DFT results

Calculations on the (001) surface of YbBr2 (space group Pnnm) (10.6 Å film) with r2SCAN (remark: 4f levels left out) yield a theoretical band gap of 4.90 eV. With rVV10, we obtain for a 2D sheet of rhombohedral VSe₂H (space group R3m, No. 160) (thickness of 2 layers) a theoretical band gap of 1.04 eV.